Yb2MnSe4 (Fd-3m): calculated and measured properties

### Lattice constant a
| source | value | notes |
|---|---|---|
| GGA-PBEsol | 11.26 Å | calculated |
| measured | 11.42 Å | spinel |